Formula & Symmetry & System & Theory & Remark & Highest zone-center phonon frequency [cm⁻¹] \\
\hline
ZrFe5 & F-43m & at 5 GPa & HISS & without LO-TO splitting & 401 \\
CuCd$_{2}$InSe$_{4}$ & Cm & +2% biaxial (010) strain at constant perpendicular cell length & DFT (r2SCAN) & without LO-TO splitting & 195 \\
In$_{5}$PAs$_{2}$Sb$_{2}$ & Imm2 & shear strain of +1.2% between the [100] and [001] directions & PET-MAD-S 1.6 (machine-learned potential) & without LO-TO splitting & 304 \\
Hf$_{5}$Hg & P4/mmm & - & DFT (r2SCAN) & without LO-TO splitting & 142 \\
NaGdSe$_{2}$ & R$\bar{3}$m & -0.8% (0001) biaxial strain & hybrid DFT (HSE06) & without LO-TO splitting & 190 \\
orthorhombic PtSi & Pnma & uniaxial strain ε = +1% along [001] & DFT-PBEsol & without LO-TO splitting & 402 \\
HfZrCSe & P6$_{3}$mc & - & PET-MAD-S 1.6 (machine-learned potential) & without LO-TO splitting & 557 \\
LaCoZnGa$_{2}$ & I$\bar{4}$m2 & - & HSEsol & without LO-TO splitting & 215 \\
Nb$_{4}$Pd & Fmmm & - & DFT (r2SCAN) & without LO-TO splitting & 206 \\
NbCuNi$_{6}$ & Cmmm & -1% (001) biaxial strain & PET-OMAD-S (machine-learned potential) & without LO-TO splitting & 286 \\
SrTiBr6 & R-3m & - & rev-vdW-DF2 & without LO-TO splitting & 253 \\
HfZrO4 & Cmmm & +1.5% biaxial strain in the (100) plane & DFT-PBEsol & without LO-TO splitting & 759 \\
VMo$_{2}$ & C2/m & - & SevenNet-0 (machine-learned potential) & without LO-TO splitting & 193 \\
SnSi$_{11}$ & P3m1 & - & DFT-PBEsol & without LO-TO splitting & 490 \\
ZrTiTe4 & C2/m & - & rVV10 & without LO-TO splitting & 228 \\
InGa$_{3}$PBi$_{3}$ & Amm2 & - & DFT (r2SCAN) & without LO-TO splitting & 270 \\
TaNb$_{2}$Ga & P4/mmm & - & hybrid DFT (HSE06) & without LO-TO splitting & 231 \\
Ca2Co4B4ON & Cmmm & +2.4% uniaxial strain along [100] & DFT (r2SCAN) & without LO-TO splitting & 1163 \\
RbCd$_{4}$P$_{2}$As & R$\bar{3}$m & - & BEEF-vdW & without LO-TO splitting & 252 \\
Cs$_{2}$NaZnF$_{6}$ & Fm$\bar{3}$m & - & hybrid DFT (HSE06) & without LO-TO splitting & 423 \\
C11b Cr2Al & I4/mmm & -2% uniaxial strain along [100] & DFT-PBEsol & without LO-TO splitting & 401 \\
SrGa$_{4}$O$_{7}$ & C2/c & uniaxial strain ε = -0.75% along [010] & DFT (r2SCAN) & without LO-TO splitting & 833 \\
Li2Ag2TiS4 & C222 & - & DFT (r2SCAN) & without LO-TO splitting & 427 \\
RhBr3 & C2/m & at 1 GPa & r2SCAN+D3(BJ) & without LO-TO splitting & 260 \\